Calculated properties

Calculations on PtSi<sub>4</sub>Ta<sub>2</sub>W [Pm, no. 6] with GGA-PBE yield a volume of 15.2 Å³ per atom.